Formula; Space group; Case; Functional; Remark; Result
RuAl (ruthenium aluminide); Pm-3m; free-standing [100] NW (diameter 1.84 nm), 60 atoms per repeat, as Al30Ru30, 300 K, current along the wire; PBEsol on rescaled r2SCAN geometries; "not checked against measurements; functionals differ widely on its moments; the k-mesh may miscount a channel"; "ballistic conductance (Fermi level shifted by -0.2 eV) 37.1 G₀; ballistic conductance (Fermi level shifted by -0.1 eV) 36.6 G₀; ballistic conductance (Fermi level shifted by +0.1 eV) 36.0 G₀; ballistic conductance (Fermi level shifted by +0.2 eV) 34.8 G₀"
Rh (rhodium); Fm-3m; free-standing [111] NW (diameter 0.56 nm), 12 atoms per repeat, 300 K, current along the wire; PBEsol on rescaled r2SCAN geometries; "not checked against measurements; a lower magnetic state may have been missed"; "ballistic conductance 3.32 G₀; ballistic conductance per cross-sectional area 1.04 ×10¹⁵ S/m²; ratio to the bulk's ballistic conductance per area 0.468; ratio to the bulk's conductivity (at the same constant relaxation time) 0.152; share of the ballistic conductance in the majority spin channel 48 %"
TaAs (tantalum arsenide); I41md; free-standing [110] NW (diameter 1.28 nm), 36 atoms per repeat, as Ta18As18, 300 K, current along the wire; PBEsol on rescaled r2SCAN geometries; "not checked against measurements; partly reconstructed from the ideal cut; the k-mesh may miscount a channel"; "ballistic conductance 4.33 G₀; ballistic conductance per cross-sectional area 0.264 ×10¹⁵ S/m²; ratio to the bulk's ballistic conductance per area 6.03; ratio to the bulk's conductivity (at the same constant relaxation time) 2.29"
RhAl (rhodium aluminide); Pm-3m; free-standing [100] NW (diameter 0.82 nm), 12 atoms per repeat, as Al6Rh6, 300 K, current along the wire; RPBE on rescaled r2SCAN geometries; not checked against measurements; "ballistic conductance 5.71 G₀; ballistic conductance per cross-sectional area 0.810 ×10¹⁵ S/m²; ratio to the bulk's ballistic conductance per area 1.69; ratio to the bulk's conductivity (at the same constant relaxation time) 1.34"
TiN (titanium nitride); Fm-3m; free-standing [100] NW (diameter 1.19 nm), 50 atoms per repeat, as Ti25N25, 300 K, current along the wire; PBEsol on rescaled r2SCAN geometries; not checked against measurements; "ballistic conductance 16.8 G₀; ballistic conductance per cross-sectional area 1.18 ×10¹⁵ S/m²; ratio to the bulk's ballistic conductance per area 1.04; ratio to the bulk's conductivity (at the same constant relaxation time) 0.860"
NbAs (niobium arsenide); I41md; free-standing [100] NW (diameter 0.81 nm), 10 atoms per repeat, as Nb5As5, 300 K, current along the wire; PBEsol on rescaled r2SCAN geometries; "not checked against measurements; very sensitive to the Fermi level"; "ballistic conductance (Fermi level shifted by -0.2 eV) 3.04 G₀; ballistic conductance (Fermi level shifted by -0.1 eV) 2.05 G₀; ballistic conductance (Fermi level shifted by +0.1 eV) 3.73 G₀; ballistic conductance (Fermi level shifted by +0.2 eV) 3.98 G₀"